Calculated properties

According to HSE, triclinic ordered W2SnTe0.5S3.5Se2 in P1 (close pair) (remark: doubtful: it includes the strain energy of another functional's geometry) has a defect pairing energy (negative when pairing is favourable) of 0.326 eV.

At the HSE12s level, monoclinic Ba6Cu3Al2Ga19 in C2 (middle pair) (remark: doubtful: it includes the strain energy of another functional's geometry) shows a defect pairing energy (negative when pairing is favourable) of 0.006 eV.

At the MS0 level, trigonal Fr5RbH2Cl4 in P3m1 (far pair) (remark: doubtful: it includes the strain energy of another functional's geometry) shows a defect pairing energy (negative when pairing is favourable) of 0.022 eV.

At the LDA level, ZnTa2SO5 in Amm2 (close pair) (remark: doubtful: it includes the strain energy of another functional's geometry) shows a defect pairing energy (negative when pairing is favourable) of -0.770 eV.

According to HSE, triclinic Co9PdB4P2 in P1 (close pair) (remark: doubtful: it includes the strain energy of another functional's geometry) has a defect pairing energy (negative when pairing is favourable) of -0.141 eV.

At the r²SCAN+SOC level, Ta8NiB6 in Amm2 (middle pair) (remark: doubtful: it includes the strain energy of another functional's geometry) shows a defect pairing energy (negative when pairing is favourable) of -0.708 eV.

According to HSE, monoclinic Sc10TaGe5 in C2/m (close pair) (remark: doubtful: it includes the strain energy of another functional's geometry) has a defect pairing energy (negative when pairing is favourable) of -0.380 eV.

At the optPBE-vdW level, trigonal In7NiSe8 in P3m1 (close pair) (remark: doubtful: it includes the strain energy of another functional's geometry) shows a defect pairing energy (negative when pairing is favourable) of 0.359 eV.

According to HISS, monoclinic Sr6Au9Ag3Al10Cd2 in P2 (far pair) (remark: doubtful: it includes the strain energy of another functional's geometry) has a defect pairing energy (negative when pairing is favourable) of 0.028 eV.

According to HSE, tetragonal Mn7FeAl8 in I4/mmm (close pair) (remark: doubtful: it includes the strain energy of another functional's geometry) has a defect pairing energy (negative when pairing is favourable) of -0.196 eV.

According to r²SCAN+SOC, triclinic Rh15Ir2Pt19 in P-1 (far pair) (remark: doubtful: it includes the strain energy of another functional's geometry) has a defect pairing energy (negative when pairing is favourable) of -0.002 eV.

At the CHGNet 0.3.0 (machine-learned potential) level, triclinic H4Mn2P2SO9 in P1 (far pair) (remark: not the ground state) shows a defect pairing energy (negative when pairing is favourable) of 0.059 eV.

According to HSE, monoclinic Pt8GaCu7 in C2/m (close pair) (remark: doubtful: it includes the strain energy of another functional's geometry) has a defect pairing energy (negative when pairing is favourable) of 0.006 eV.

At the GFN1-xTB (tight binding) level, Ge23Se in P1 (far pair) (remark: doubtful: the cells may differ in a second way, such as a distortion that only some of them made, so their differences needn't come from the stated change) shows a defect pairing energy (negative when pairing is favourable) of -1.047 eV.

According to GGA-PBEsol, triclinic Sn3InGe11C3 in P1 (far pair) (remark: doubtful: the cells may differ in a second way, such as a distortion that only some of them made, so their differences needn't come from the stated change) has a defect pairing energy (negative when pairing is favourable) of -1.016 eV.

According to PBEsol+D3(BJ), Ga15Al9Se12P2S10 in Cm (far pair) (remark: doubtful: it includes the strain energy of another functional's geometry) has a defect pairing energy (negative when pairing is favourable) of -0.218 eV.

At the r²SCAN level, orthorhombic MoGe5N8 in Pmna (far pair) (remark: doubtful) shows a defect pairing energy (negative when pairing is favourable) of -0.229 eV.

According to PET-OMat-S (machine-learned potential), monoclinic Ta9VMo6 in Cm (close pair) has a defect pairing energy (negative when pairing is favourable) of -0.056 eV.

According to HSEsol, orthorhombic Sc4CdGa11 in Ama2 (far pair) (remark: doubtful: it includes the strain energy of another functional's geometry) has a defect pairing energy (negative when pairing is favourable) of 0.043 eV.

According to r²SCAN+SOC, triclinic Ni8PtSi3 in P1 (close pair) (remark: doubtful: it includes the strain energy of another functional's geometry) has a defect pairing energy (negative when pairing is favourable) of -0.145 eV.

At the PET-OMat-S (machine-learned potential) level, monoclinic Zn4In4PO9 in Cm (far pair) shows a defect pairing energy (negative when pairing is favourable) of -0.640 eV.

At the HSE12s level, triclinic Sr4Ta2PN5 in P1 (close pair) (remark: doubtful: it includes the strain energy of another functional's geometry) shows a defect pairing energy (negative when pairing is favourable) of -0.718 eV.

At the HSE level, orthorhombic Ti4Nb4Mo7Pb in Imma (far pair) (remark: doubtful: it includes the strain energy of another functional's geometry) shows a defect pairing energy (negative when pairing is favourable) of 0.678 eV.

At the r²SCAN+SOC level, monoclinic Y8SbB18 in C2/c (far pair) (remark: doubtful: it includes the strain energy of another functional's geometry) shows a defect pairing energy (negative when pairing is favourable) of 0.262 eV.

According to r²SCAN+SOC, triclinic Ru8PtRh3 in P-1 (middle pair) (remark: doubtful: it includes the strain energy of another functional's geometry) has a defect pairing energy (negative when pairing is favourable) of -0.012 eV.

According to HSEsol, rhombohedral Ta8VN9 in R3m (close pair) (remark: doubtful: it includes the strain energy of another functional's geometry) has a defect pairing energy (negative when pairing is favourable) of 0.081 eV.

According to MACE-MPA-0 (machine-learned potential), triclinic Mg6Cd9Bi2Se13 in P1 (close pair) has a defect pairing energy (negative when pairing is favourable) of -0.086 eV.

At the r²SCAN+SOC level, triclinic Zn4AuP7 in P1 (middle pair) (remark: doubtful: it includes the strain energy of another functional's geometry) shows a defect pairing energy (negative when pairing is favourable) of -0.427 eV.

At the SOGGA level, rhombohedral Pt2Au19Cu14 in R-3 (far pair) (remark: doubtful: it includes the strain energy of another functional's geometry) shows a defect pairing energy (negative when pairing is favourable) of 0.062 eV.

At the HSE12s level, Sr2Ga6Al7Si in P1 (middle pair) (remark: doubtful: it includes the strain energy of another functional's geometry) shows a defect pairing energy (negative when pairing is favourable) of -0.093 eV.

According to SevenNet-l3i5+D3(BJ) (machine-learned potential), Ga13Si2Al5B5As25 in P1 (close pair) has a defect pairing energy (negative when pairing is favourable) of 0.071 eV.

At the TM level, monoclinic K3Na3Pt3SbTe5 in Cm (middle pair) (remark: doubtful: it includes the strain energy of another functional's geometry) shows a defect pairing energy (negative when pairing is favourable) of 0.037 eV.